First-principles data

WMoS4 in P-6m2, holes by r²SCAN + SOC (remark: The undoped crystal's own electrons and holes change the coefficient by 10 μV/K or more up to 10¹⁸ per cm³ at 900 K, and the second set's often at heavier doping and lower temperature too. Those values hang on the gap, and on giving electrons and holes the same relaxation time. r2SCAN usually makes a gap too narrow. HSE06 gives these bands a gap of 1.34 eV) → maximum power factor per unit relaxation time (PF/τ) for Seebeck magnitudes ≥ 100 μV/K at room temperature 3.5 ×10¹⁰ W/(m K² s)
BaAl<sub>2</sub>O(BO<sub>3</sub>)<sub>2</sub> in R32, p-type carriers by HSE06 + SOC (remark: The holes are so heavy that they may hop rather than move in bands, which the calculation assumes) → maximum S²σ/τ at room temperature 16 ×10¹⁰ W/(m K² s), maximum S²σ/τ at 600 K 16 ×10¹⁰ W/(m K² s), maximum S²σ/τ at 900 K 16 ×10¹⁰ W/(m K² s)
4H-SnSe<sub>2</sub>, p-type carriers by r²SCAN + SOC (remark: The undoped crystal's own electrons and holes change the coefficient by 10 μV/K or more up to 10¹⁸ per cm³ at 600 K and up to 10¹⁹ at 900 K, and the second set's often at heavier doping and lower temperature too. Those values, of which some even have their sign reversed, hang on the gap, and on giving electrons and holes the same relaxation time. r2SCAN usually makes a gap too narrow. HSE06 gives these bands a gap of 1.03 eV) → maximum S²σ/τ at 600 K 38 ×10¹⁰ W/(m K² s)
Bi<sub>2</sub>Ge<sub>2</sub>Se<sub>5</sub> in P-3m1, p-type carriers by r²SCAN + SOC (remark: The undoped crystal's own electrons and holes change the coefficient by 10 μV/K or more up to 10¹⁹ per cm³ at 600 K and up to 10²⁰ at 900 K, and the second set's often at heavier doping and lower temperature too. Those values hang on the gap, and on giving electrons and holes the same relaxation time. r2SCAN usually makes a gap too narrow. HSE06 gives these bands a gap of 0.39 eV) → maximum S²σ/τ at room temperature 28 ×10¹⁰ W/(m K² s), maximum S²σ/τ at 600 K 61 ×10¹⁰ W/(m K² s), maximum S²σ/τ at 900 K 76 ×10¹⁰ W/(m K² s)
ordered W<sub>0.25</sub>Mo<sub>0.75</sub>Te<sub>0.5</sub>Se<sub>1.5</sub> in P3m1, n-type conduction by r²SCAN + SOC (remark: The undoped crystal's own electrons and holes change the coefficient by 10 μV/K or more up to 10¹⁸ per cm³ at 600 K and up to 10¹⁹ at 900 K, and the second set's often at heavier doping and lower temperature too. Those values hang on the gap, and on giving electrons and holes the same relaxation time. r2SCAN usually makes a gap too narrow. HSE06 gives these bands a gap of 0.83 eV) → maximum power factor per unit relaxation time (PF/τ) for Seebeck magnitudes ≥ 100 μV/K at room temperature 8.5 ×10¹⁰ W/(m K² s)
SnAs<sub>4</sub>Se<sub>7</sub> in P-3m1, n-type conduction by HSE06 + SOC → maximum power factor per unit relaxation time (PF/τ) for Seebeck magnitudes ≥ 100 μV/K at room temperature 2.2 ×10¹⁰ W/(m K² s)
VFeRuAl in F-43m, p-type carriers by HSE06 + SOC → maximum power factor per unit relaxation time (PF/τ) for Seebeck magnitudes ≥ 100 μV/K at room temperature 9.4 ×10¹⁰ W/(m K² s)
BaSrYNbO<sub>6</sub> in P-1, p-type carriers by HSE06 + SOC → maximum S²σ/τ at 900 K 39 ×10¹⁰ W/(m K² s)
CsDyS2 in R-3m, holes by r²SCAN + SOC → maximum S²σ/τ at room temperature 9.4 ×10¹⁰ W/(m K² s)
CuC<sub>2</sub>N<sub>3</sub> in Cmcm, n-type conduction by HSE06 + SOC → maximum power factor per unit relaxation time (PF/τ) for Seebeck magnitudes ≥ 100 μV/K at 600 K 20 ×10¹⁰ W/(m K² s), maximum power factor per unit relaxation time (PF/τ) for Seebeck magnitudes ≥ 100 μV/K at 900 K 42 ×10¹⁰ W/(m K² s)
K4Na2TeO6 in P21/c, holes by HSE06 + SOC (remark: The holes are so heavy that they may hop rather than move in bands, which the calculation assumes) → maximum S²σ/τ at room temperature 6.5 ×10¹⁰ W/(m K² s), maximum S²σ/τ at 600 K 6.3 ×10¹⁰ W/(m K² s), maximum S²σ/τ at 900 K 5.3 ×10¹⁰ W/(m K² s)
Lu2Zr2O7 in C2/m, holes by HSE06 + SOC → maximum S²σ/τ at room temperature 16 ×10¹⁰ W/(m K² s), maximum S²σ/τ at 600 K 24 ×10¹⁰ W/(m K² s), maximum S²σ/τ at 900 K 27 ×10¹⁰ W/(m K² s)
TaS<sub>3</sub> in P2<sub>1</sub>/m, p-type carriers by r²SCAN + SOC (remark: The undoped crystal's own electrons and holes change the coefficient by 10 μV/K or more up to 10¹⁹ per cm³ at 300 K, up to 10²⁰ at 600 K and up to 10²⁰ at 900 K, and the second set's often at heavier doping and lower temperature too. Those values, of which some even have their sign reversed, hang on the gap, and on giving electrons and holes the same relaxation time. r2SCAN usually makes a gap too narrow. HSE06 gives these bands a gap of 0.49 eV) → maximum S²σ/τ at 900 K 29 ×10¹⁰ W/(m K² s)
La<sub>2</sub>ScInO<sub>6</sub> in P2<sub>1</sub>/c, p-type carriers by r²SCAN + SOC → maximum S²σ/τ at room temperature 8.9 ×10¹⁰ W/(m K² s), maximum S²σ/τ at 600 K 18 ×10¹⁰ W/(m K² s), maximum S²σ/τ at 900 K 23 ×10¹⁰ W/(m K² s)
Sr(ClO<sub>4</sub>)<sub>2</sub>·4H<sub>2</sub>O in P-1, p-type carriers by r²SCAN + SOC (remark: The holes are so heavy that they may hop rather than move in bands, which the calculation assumes) → maximum S²σ/τ at room temperature 3.2 ×10¹⁰ W/(m K² s), maximum S²σ/τ at 600 K 3.9 ×10¹⁰ W/(m K² s), maximum S²σ/τ at 900 K 3.8 ×10¹⁰ W/(m K² s)
half-Heusler TiRhBi, n-type conduction by HSE06 + SOC → maximum S²σ/τ at room temperature 21 ×10¹⁰ W/(m K² s), maximum S²σ/τ at 600 K 45 ×10¹⁰ W/(m K² s), maximum S²σ/τ at 900 K 60 ×10¹⁰ W/(m K² s)
BaCa<sub>2</sub>BiAs in P4mm, n-type conduction by HSE06 + SOC → maximum S²σ/τ at room temperature 5.5 ×10¹⁰ W/(m K² s), maximum S²σ/τ at 600 K 19 ×10¹⁰ W/(m K² s), maximum S²σ/τ at 900 K 35 ×10¹⁰ W/(m K² s)
Bi<sub>2</sub>Ge<sub>3</sub>Te<sub>6</sub> in R3m, p-type carriers by r²SCAN + SOC (remark: The undoped crystal's own electrons and holes change the coefficient by 10 μV/K or more up to 10²⁰ per cm³ at 300 K, up to 10²⁰ at 600 K and up to 10²⁰ at 900 K, and the second set's often at heavier doping and lower temperature too. Those values, of which some even have their sign reversed, hang on the overlap, and on giving electrons and holes the same relaxation time. r2SCAN can close a real gap. HSE06 gives these bands no gap) → maximum S²σ/τ at room temperature 4.5 ×10¹⁰ W/(m K² s), maximum S²σ/τ at 600 K 3.9 ×10¹⁰ W/(m K² s), maximum S²σ/τ at 900 K 6.8 ×10¹⁰ W/(m K² s)
CdC<sub>6</sub>O<sub>4</sub>Cl<sub>2</sub>·3H<sub>2</sub>O in C2/c, n-type conduction by r²SCAN + SOC (remark: The undoped crystal's own electrons and holes change the coefficient by 10 μV/K or more up to 10¹⁸ per cm³ at 900 K, and the second set's often at heavier doping and lower temperature too. Those values hang on the gap, and on giving electrons and holes the same relaxation time. r2SCAN usually makes a gap too narrow. HSE06 gives these bands a gap of 2.11 eV; The electrons are so heavy that they may hop rather than move in bands, which the calculation assumes) → maximum S²σ/τ at 600 K 5.4 ×10¹⁰ W/(m K² s)
Ba<sub>2</sub>Sc<sub>2</sub>O<sub>5</sub> in P4/mmm, p-type carriers by HSE06 + SOC → maximum power factor per unit relaxation time (PF/τ) for Seebeck magnitudes ≥ 100 μV/K at room temperature 8.6 ×10¹⁰ W/(m K² s)
Sn<sub>2</sub>Sb<sub>2</sub>Te<sub>4</sub>S in P-3m1, p-type carriers by r²SCAN + SOC (remark: The undoped crystal's own electrons and holes change the coefficient by 10 μV/K or more up to 10¹⁸ per cm³ at 300 K, up to 10¹⁹ at 600 K and up to 10²⁰ at 900 K, and the second set's often at heavier doping and lower temperature too. Those values hang on the gap, and on giving electrons and holes the same relaxation time. r2SCAN usually makes a gap too narrow. HSE06 gives these bands a gap of 0.11 eV) → maximum S²σ/τ at room temperature 20 ×10¹⁰ W/(m K² s), maximum S²σ/τ at 600 K 58 ×10¹⁰ W/(m K² s), maximum S²σ/τ at 900 K 84 ×10¹⁰ W/(m K² s)
WMo<sub>2</sub>Se<sub>6</sub> in P3m1, n-type conduction by HSE06 + SOC → maximum S²σ/τ at room temperature 21 ×10¹⁰ W/(m K² s), maximum S²σ/τ at 600 K 44 ×10¹⁰ W/(m K² s), maximum S²σ/τ at 900 K 63 ×10¹⁰ W/(m K² s)
CaBi2Se4 in R-3m, holes by r²SCAN + SOC (remark: The undoped crystal's own electrons and holes change the coefficient by 10 μV/K or more up to 10¹⁸ per cm³ at 600 K and up to 10¹⁹ at 900 K, and the second set's often at heavier doping and lower temperature too. Those values, of which some even have their sign reversed, hang on the gap, and on giving electrons and holes the same relaxation time. r2SCAN usually makes a gap too narrow. HSE06 gives these bands a gap of 0.58 eV) → maximum power factor per unit relaxation time (PF/τ) for Seebeck magnitudes ≥ 100 μV/K at 900 K 11 ×10¹⁰ W/(m K² s)
Bi4Te3Se3 in R3m, electrons by r²SCAN + SOC (remark: The undoped crystal's own electrons and holes change the coefficient by 10 μV/K or more up to 10¹⁹ per cm³ at 300 K, up to 10¹⁹ at 600 K and up to 10²⁰ at 900 K, and the second set's often at heavier doping and lower temperature too. Those values, of which some even have their sign reversed, hang on the gap, and on giving electrons and holes the same relaxation time. r2SCAN usually makes a gap too narrow. HSE06 gives these bands a gap of 0.17 eV) → maximum S²σ/τ at room temperature 2.2 ×10¹⁰ W/(m K² s), maximum S²σ/τ at 600 K 8.0 ×10¹⁰ W/(m K² s), maximum S²σ/τ at 900 K 17 ×10¹⁰ W/(m K² s)